Calculated properties

Q: What does r²SCAN give for the asymmetrical tilt grain boundary Σ3 (331)/(5 5 11), rotation axis [1$\bar{1}$0], in fcc Ir?
A: The shortest Ir–Ir interatomic distance is 2.60 Å.